Formula  Space group  Theory  Remark  net magnetization [μB/atom]
spinel V2GaO4  Fd-3m  r²SCAN  the magnetic order is undecided  0.00